DFT results

When Ba₂GeO₄ (P2₁/m) is calculated with DFT (PBEsol), the electron band mass is 0.42 m_0.
When an I dopant on a Se site in Y₂Ga₂Se (R-3m) (1 in 7) is calculated with SevenNet-0 (machine-learned potential), the energy of substitution is 1.56 eV.
When Mg₅Rh₆Sn (Cmmm) is calculated with HSE06 hybrid DFT, the electronic density of states near the Fermi level (within about 0.4 eV) is 0.318 states/eV per atom.
We ran MS0 on a sheet of Cu₂MoCl₆ (R3) (1 layer) and found that its magnetization M is 0.22 μB per atom.
We ran r2SCAN meta-GGA on a neutral Be vacancy in BeCd₃S₂Te₂ (R3m) (32-atom cell, from the pure elements) and found that its E_form is 2.61 eV.
We ran DFT (PBEsol) on CdHg₂STe₂ (Cmc2₁) and found that its ΔHf is -0.26 eV atom⁻¹.
We ran DFT (PBEsol) on a Pb dopant on a Bi site (next to 4 Se and 2 Te) in Bi₃TeSe₃ (P2₁/m) (1 in 12) and found that its electronic density of states near the Fermi level (within about 0.4 eV) is 0.266 states/eV per atom.
When a Pt dopant on an Ir site in arsenopyrite-type IrN₂ (1 in 12) is calculated with HSE06 hybrid DFT, the calculated largest spacing between adjacent energy levels near the Fermi level is 0.763 eV, the calculated HOMO-LUMO gap is 0.763 eV, the total spin magnetic moment of the cell is 1 μB and the maximum atom-resolved spin moment is 0.374 μB.
We ran r²SCAN+SOC on VW₃Rh₈ (C2/m) and found that its electronic density of states near the Fermi level (within about 0.4 eV) is 0.808 states/eV per atom.
When a neutral vanadium vacancy in TiVInC (P-3m1) (32-atom cell, from the pure elements) is calculated with r2SCAN meta-GGA, the E_form is 2.88 eV.
We ran HSE06 hybrid DFT on a neutral Ti-on-Mo antisite (next to 8 Mo) in Ti₂VMo₅ (I4/mmm) (32-atom cell, from the pure elements) (remark: doubtful: it includes the strain energy of another functional's geometry) and found that its E_form is 0.47 eV.
When the Cu₂SnS₃(100) surface (Cmc2₁) (11.4 Å film) is calculated with DFT (PBEsol), the conduction band minimum below the vacuum level is 4.59 eV.
We ran optB88-vdW on Cd substituting for Hg (site 2 of 2) in MgHg2Zn3Te6 (P3m1) (1 in 8) (remark: doubtful: it includes the strain energy of another functional's geometry) and found that its energy of substitution is -0.72 eV.
When Y₆Ga₂SeS₁₁ (Cm) is calculated with HSE06 hybrid DFT, the cell volume per atom is 23.0 Å³ per atom.
We ran HSE06 hybrid DFT on an In dopant on a Zn site (site 1 of 2) in Mg₈LaZn₄ (I4/mmm) (1 in 16) (remark: doubtful) and found that its electronic density of states near the Fermi level (within about 0.4 eV) is 0.258 states/eV per atom.
We ran PET-OMAD-S (machine-learned potential) on BaMgPb (P4/nmm) and found that its cell volume per atom is 33.1 Å³ per atom.